First-principles data

In3GaAl2As2Sb4 (C2); PBEsol (remark: doubtful: the cell and its end members may not have kept one structure); energy of mixing from In2AlAsSb2 and Ga2AlAsSb2 in the F222 structure 3.186 meV/atom